Computed values

At the DFT (PBEsol) level, As$_\text{S}$ (site 5 of 8) in NbWMo$_2$S$_8$ in P1 (1 in 24) (remark: doubtful) shows a density of states within about 0.4 eV of the Fermi level of 0.296 states/eV per atom.
At the DFT-LDA level, TiMoC2 in R-3m shows a density of states within about 0.4 eV of the Fermi level of 0.354 states/eV per atom.
According to r2SCAN+SOC, V$_\text{Sb}^{×}$ (next to 1 Ga and 3 In) in In$_2$GaSb$_3$ in P3m1 (24-atom cell) has a density of states within about 0.4 eV of the Fermi level of 0.121 states/eV per atom.
According to DFT (PBE), a neutral Ni vacancy (next to 2 In, 6 Ni and 3 Sb) in Ni4InSb in P-6m2 (36-atom cell) has a density of states within about 0.4 eV of the Fermi level of 0.666 states/eV per atom.